Crystal & Case & Method & Remark & ¹⁷O quadrupole coupling C_Q (eQV_zz/h) [MHz] \\
\hline
amorphous In-Ga mixed oxide with a molar In-to-Ga ratio of 3:1 & O atom (bonded to 2 In and 1 Ga at 1.84 to 2.14 Å), defect-free, melt-quenched sample 8 & HSE06 on r²SCAN geometries & such values missed their lab check; a learned potential made the glass & 6.46 \\